At the PET-MAD-S 1.6 (machine-learned potential) level, WMgF6 in Fm-3m shows a shear modulus (Hill average) of 34.63 GPa, a Young's modulus (Hill average) of 91.30 GPa, an elastic constant C11 of 220.3 GPa, an elastic constant C12 of 15.41 GPa, an elastic constant C44 of 13.25 GPa and a Poisson's ratio (Hill average) of 0.318.

According to DD-RSH-CAM, ZnCd2PbSe4 in Pm (under biaxial strain of +2.4% in the (001) plane, other dimensions fixed) has a calculated smallest direct gap of 2.223 eV.

At the DFT-PBEsol level, AlHfZr6 in P-6m2 shows a volume of 21.4 Å³ per atom.

According to DFT-r2SCAN, In3BSb4 in I-42m has an energy of formation of -0.01 eV per atom.

At the DFT-PBEsol level, ordered In0.125Ga0.875Sb in R3m (remark: without LO-TO splitting) shows a top optical phonon of 219 cm⁻¹.

According to DFT-r2SCAN, CoRuTa in P63/mmc (at a pressure of 6 GPa) has a change in volume of -2.039 %.

According to r²SCAN+D3(BJ), BiAlSe in P21/m has a lowest optical phonon at the zone centre (negative if imaginary) of 50.21 cm⁻¹.

According to DFT-PBEsol, NbTa2W3 in Cmm2 has a lowest optical phonon at the zone centre (negative if imaginary) of 57.02 cm⁻¹, an electron-phonon coupling constant λ of 0.512 and an electrons' mean free path at 300 K of 8.308 nm.

According to mBEEF, Nb3AsP2 in P-6m2 has a density of states within about 0.2 eV of the Fermi level of 0.247 states/eV per atom.

At the rVV10 level, SnSb2Se2Te2 in R3m shows a lattice constant a of 4.304 Å, a lattice constant c of 41.01 Å, a density of 5.873 g/cm³ and a mean distance to the nearest neighbour of 2.966 Å.

At the DFT-PBEsol level, CoRhMnSi in F-43m shows a volume of 11.9 Å³ per atom.

According to DFT-PBEsol, InLuS2 in R3m has an energy of formation of -1.38 eV per atom.